Calculated properties

Ba2ZnSi2O7 (space group C2/c), Cl substituting for O (site 4 of 4), 1 in 14 | r2SCAN-L | net spin moment of the cell: 1 μB | largest spin moment on one atom: 0.220 μB
Mo3B2 (space group P4/mbm), Li substituting for Mo (12-fold site), 1 in 18 | DFT-PBEsol | density of states within about 0.4 eV of the Fermi level: 0.473 states/eV per atom
orthorhombic SrAg5Se4 (space group Immm), neutral Se vacancy (VSe) (6-fold site), 30-atom cell | DFT-PBEsol | mean outward shift of the defect site's first shell of neighbours: -0.304 Å | largest shift of a host atom: 0.596 Å
Hf3S2SeTe3 (space group Cm), sheet, 1 layer | r2SCAN+D3(BJ) | formation energy: -1.28 eV/atom
SrTiF6, thin (110)-oriented layer, about 9 Å thick (on the ordered crystal's own axes), with Br for the outermost F | DFT-PBEsol | largest spin moment on one atom: 0.250 μB
CeAl, thin (110)-oriented layer, about 9 Å thick | DFT-PBEsol | density of states within about 0.2 eV of the Fermi level: 3.048 states/eV per atom | spin polarisation near the Fermi level: 59.63 % | largest spin moment on one atom: 0.940 μB
tetragonal CaAu2Si2 (100) surface (space group I4/mmm), 6.5 Å film | DFT (r2SCAN) | mean distance to the nearest neighbour: 2.553 Å | distance between the film's outermost nuclei: 4.754 Å | shortest distance between two atoms: 2.324 Å
tetragonal Ti6TaMoCu4 (space group I4/mmm) | EAM (force field) (remark: doubtful: it relaxed to a cell whose proportions differ from the given one's by over 8%) | elastic Debye temperature: 338.6 K
trigonal CoS (space group P-3m1), substitutional Bi impurity at the Co site (BiCo), 1 in 18 | DFT-PBEsol | density of states within about 0.4 eV of the Fermi level: 0.873 states/eV per atom | spin polarisation near the Fermi level: -0.69 % | largest spin moment on one atom: 0.435 μB
cubic CdSe (space group Fm-3m), substitutional Y impurity at the Cd site (YCd), 1 in 16 | BEEF-vdW | density of states within about 0.4 eV of the Fermi level: 0.065 states/eV per atom
orthorhombic SrPtZn (space group Pnma) | DFT (r2SCAN) | lattice constant a: 7.427 Å | lattice constant b: 4.479 Å | lattice constant c: 7.846 Å
Pt6AuGa (space group P4/mmm), Li substituting for Au, 1 in 4 | r2SCAN+SOC (remark: doubtful: it includes the strain energy of another functional's geometry) | substitution energy: -1.72 eV
monoclinic Na2CdSiSeS3 (space group Cm) | hybrid DFT (HSE06) | formation energy: -0.95 eV/atom
orthorhombic YSc2N3 (100) surface (space group Cmcm), 11.4 Å film | hybrid DFT (HSE06) | electron affinity: 2.02 eV
monoclinic ZrVS4 (010) surface (space group Pc), 12.0 Å film | DFT-PBEsol | density of states within about 0.2 eV of the Fermi level: 0.376 states/eV per atom | spin polarisation near the Fermi level: 96.20 % | largest spin moment on one atom: 1.184 μB
trigonal Y6RuIn2 (space group P31m) | BLYP | density of states within about 0.4 eV of the Fermi level: 1.269 states/eV per atom